Simulation summary

compound & space group & system & functional & remark & result \\
\hline
pyrite-type GeN$_{2}$ & - & Au$_\text{Ge}$ defect, 1 in 8 & DFT-LDA & doubtful: it includes the strain energy of another functional's geometry & substitution energy 3.96 eV \\
Pd$_{3}$S$_{2}$ & R32 & (10-11) facet, 13.1 Å film & r²SCAN & - & average DOS within approximately ±0.2 eV of the Fermi level 0.415 states/eV per atom \\
Sr$_{2}$Rh$_{4}$ZnSn$_{3}$ & P-4m2 & - & MGGAC & - & average DOS within approximately ±0.4 eV of the Fermi level 0.449 states/eV per atom \\
Ru$_{4}$FeIr$_{4}$ & I4/mmm & (101) facet, 10.2 Å film & HSE & - & average DOS within approximately ±0.2 eV of the Fermi level 0.688 states/eV per atom; spin polarization ratio near the Fermi energy -4.61 %; largest single-site spin moment (m$_{max}$) 3.461 Bohr magnetons \\
Ti$_{2}$V$_{2}$Cu & Fmmm & - & r²SCAN & - & average DOS within approximately ±0.4 eV of the Fermi level 1.171 states/eV per atom \\
Ga3Al5P8 & R3m & neutral Al-on-P antisite (site 7 of 8), 48-atom cell, from the pure elements & optB88-vdW & doubtful: it includes the strain energy of another functional's geometry & formation enthalpy 3.92 eV \\
IrGe$_{4}$ & P3$_{1}$21 & Ti$_\text{Ir}$ defect, 1 in 6 & r²SCAN & - & average DOS within approximately ±0.4 eV of the Fermi level 0.312 states/eV per atom \\
ordered AgInS$_{0.5}$TeSe$_{0.5}$ & C2 & - & HSE & - & Debye characteristic temperature from elastic data 175.4 K \\
stannite Cu2HgGeTe4 & I-42m & (100) surface, 9.2 Å film & r²SCAN & - & ionization potential 4.94 eV \\
In$_{2}$GaP$_{2}$As & Cm & (010) facet, 10.2 Å film & HSE & - & ionization potential 5.49 eV \\
ordered Sn$_{0.25}$Si$_{0.25}$Ge$_{0.5}$ & Pmc2$_{1}$ & (010) facet, 7.1 Å film, hydrogen-capped & HISS & - & calculated E$_{g}$^dir 1.493 eV \\
Y2In3Al3N8 & P-4 & neutral Al vacancy (site 1 of 2), 32-atom cell, from the pure elements & GGA-PBEsol & - & formation enthalpy 9.19 eV \\